Nb3AsN (space group Pm-3m) by r2SCAN+D3(BJ)-ATM+SOC → formation energy -0.59 eV per atom
CaLaZn2As2 (space group P-3m1) by r²SCAN → formation energy -0.89 eV per atom
tetragonal LaPt4Zn2 (space group #139) by LDA → formation energy -0.63 eV per atom
cubic Ca3InN (space group #221) by rev-vdW-DF2 → formation energy -0.76 eV per atom